Task: estimate the r2SCAN result for AlBAs2 (P-4m2, No. 115) (ε_biax = +1.5% in the (001) plane, all other strains zero).
Answer: lowest Γ-point phonon frequency excluding acoustic modes (imaginary reported as negative) 88.03 1/cm

Q: What does PET-OMAD-S (machine-learned potential) give for CsCl-type PdCu (-0.5% isotropic strain within the (111) plane)?
A: The lowest Γ-point phonon frequency excluding acoustic modes (imaginary reported as negative) is 217.8 1/cm.

Task: estimate the HSE06 result for Ga2Al3As3Sb2 (Imm2, No. 44) (-1.5% isotropic strain within the (001) plane).
Answer: calculated band gap 1.44 eV

Q: What does PBEsol give for fcc Li?
A: The largest normal-mode wavenumber at the simulation cell's Brillouin-zone center is 353.1 1/cm.

Q: What does HSE06 give for KNaYScTe4 (P2/m, No. 10)?
A: The calculated band gap is 1.70 eV.

Q: What does r2SCAN give for Ta5WCN5 (P3m1, No. 156)?
A: The resistivity ρ at 300 K is 55.8 μΩ·cm.

Q: What does PBEsol give for Rb2Zn2OSe2 (C2/m)?
A: The ε_s is 10.3.

Q: What does PET-OMat-S (machine-learned potential) give for the strontium lanthanum tantalum selenide Sr2LaTaSe6 (R-3, No. 148)?
A: The Voigt–Reuss–Hill shear modulus is 19.26 GPa, the isotropic Young's modulus in the Voigt–Reuss–Hill (VRH) scheme is 50.94 GPa, the C11 is 81.41 GPa, the C12 is 42.07 GPa, the C13 is 34.37 GPa and the C33 is 56.29 GPa.